The neutral V_Co defect in Nb₄CoP (P4/mcc) (24-atom cell) was studied in DFT-r2SCAN, where its density of states within about 0.4 eV of the Fermi level equals 0.883 states/eV per atom.

Within DFT-PBE, a (101̄0)-oriented surface of PtCuSn₂ (P3̄m1) (14.2 Å film) is found to have a density of states within about 0.2 eV of the Fermi level of 0.408 states/eV per atom.

Ba₂Pb₂ZrNb₃O₁₂ (I4mm) was studied in RPBE, where its density of states within about 0.4 eV of the Fermi level equals 0.276 states/eV per atom.

Within DFT-PBE, the (001) surface of B20 CoGe (P213) (9.3 Å film) is found to have a mean distance to the nearest neighbour of 2.368 Å, a distance between the film's outermost nuclei of 7.876 Å and a shortest distance between two atoms of 2.326 Å.

Within revPBE, a (001)-oriented surface of CoWP (Pnma) (6.7 Å film) (remark: doubtful: it includes the strain energy of another functional's geometry) is found to have a surface energy of 2.4 J/m².

Within DFT-PBEsol, a (101̄0)-oriented surface of SiC (P6₃/mmc) (12.4 Å film) is found to have a mean distance to the nearest neighbour of 1.995 Å, a distance between the film's outermost nuclei of 11.29 Å and a shortest distance between two atoms of 1.953 Å.

Within DFT-PBEsol, a (010)-oriented surface of RbKRe₄As₄ (C2/m) (7.9 Å film) is found to have a density of states within about 0.2 eV of the Fermi level of 0.723 states/eV per atom.

Within DFT-PBEsol, a (100)-oriented surface of TaWN₂ (Imm2) (8.7 Å film) is found to have a work function of 4.5 eV.

The neutral V_Cs defect in Cs₂NiO₂ (I4/mmm) (25-atom cell) was studied in DFT-PBEsol, where its largest spin moment on one atom equals 1.068 μB.

A (100) film of TaW (about 11 Å thick) was studied in WC, where its calculated band gap equals 0.0 eV.

Within DFT-PBEsol, a (110)-oriented surface of fcc Ac (5.9 Å film) is found to have a surface energy of 0.8 J/m².

SnGe2O6 (C2) was studied in DFT-PBE, where its static dielectric constant equals 7.

The Al_Sn defect (next to 5 S and 1 Se) in Sn₂S₃Se (Imm2) (12.5% Al) was studied in DFT-PBEsol, where its lattice constant a equals 7.076 Å, its lattice constant b equals 7.554 Å, its lattice constant c equals 10.42 Å, its mean distance from the doped site to its 6 nearest neighbours equals 2.467 Å and its change in volume per atom equals -2.737 %.

Within DFT (LDA), the neutral Sb_Al defect in InAlPSb (Pmm2) (32-atom cell, from the pure elements) (remark: doubtful: it includes the strain energy of another functional's geometry) is found to have a formation energy of 1.5 eV.

Within DFT-PBE, MgZnO₂ (P3m1) is found to have a volume of 12 Å³ per atom.

Ta₆CN₂ (P312) was studied in DFT-r2SCAN, where its bulk modulus equals 296 GPa.